Computed values

Task: estimate the r2SCAN result for SnGeO3 (R-3).
Answer: volume per atom 15.4 Å³/atom

Q: What does r2SCAN give for Ni2SnSb (P-6m2)?
A: The volume per atom is 17.0 Å³/atom.

Task: estimate the r2SCAN result for BaCaCo2Si2 (Pmma).
Answer: volume per atom 22.9 Å³/atom

Task: estimate the r2SCAN result for CuIn4Nb5O20 (P-1).
Answer: volume per atom 11.9 Å³/atom

Q: What does r2SCAN give for Au2TlAl3 (R-3m)?
A: The volume per atom is 21.0 Å³/atom.

Task: estimate the HSE06 result for Li2GaBS4 (Pc).
Answer: volume per atom 17.4 Å³/atom

Task: estimate the HSE06 result for Mg3Co2Sc2O8 (Fmmm).
Answer: volume per atom 10.3 Å³/atom

Task: estimate the r2SCAN result for Y7Th2C3N3F6 (P3m1).
Answer: volume per atom 15.2 Å³/atom

Task: estimate the r2SCAN result for V3O7 (trivanadium heptoxide) (C2).
Answer: volume per atom 11.0 Å³/atom

Q: What does r2SCAN give for Mn18Al27Si8 (P4mm) (nonmagnetic calculation)?
A: The volume per atom is 12.6 Å³/atom.

Q: What does r2SCAN give for VReFeSi (F-43m)?
A: The volume per atom is 12.2 Å³/atom.

Q: What does r2SCAN+rVV10 give for Cs2CuBi (Cmcm)?
A: The volume per atom is 40.8 Å³/atom.

Q: What does r2SCAN give for LaTh2Ru3 (P2/c)?
A: The volume per atom is 22.5 Å³/atom.

Task: estimate the HSE06+D3 result for AgRe8Te8Se8Cl31 (P1).
Answer: volume per atom 26.3 Å³/atom

Q: What does r2SCAN+rVV10 give for B2 cesium bromide?
A: The volume per atom is 38.7 Å³/atom.

Task: estimate the r2SCAN result for Co19Ir5 (P-3m1).
Answer: volume per atom 11.9 Å³/atom